Simulation summary

When Zn in fcc Cu (at the Σ3 (112)[1-10] STGB) (1.6 solute atoms per nm²) is calculated with r2SCAN meta-GGA (remark: this method missed its lab check), the lowest segregation energy E_seg,min with respect to the most stable solute site in bulk Cu (negative if bound) is -0.07 eV.